| crystal | space group | case | functional | result |
|---|---|---|---|---|
| (11-20)-oriented Ge2SeSnTe2 surface | P3m1, no. 156 | 4.2 Å film | PBEsol | CBM depth below vacuum 3.99 eV |
| 3R-S2W | R3m, no. 160 | two-dimensional crystal, 4 layers | MACE-MPA-0+D3(BJ) (machine-learned potential) | energy of cleavage 0.49 J m⁻² |
| MoN2W | P6_3/mmc, no. 194 | - | PBE | N(E) within ~0.4 eV of EF 0.421 states/eV per atom |
| Ge4SSnTe4 | Cm, no. 8 | bismuth atom occupying a tellurium lattice site (site 4 of 4), 1 in 12 | PBE | computed width of the largest electronic gap close to EF 0.442 eV; computed occupied-unoccupied gap 0.000 eV |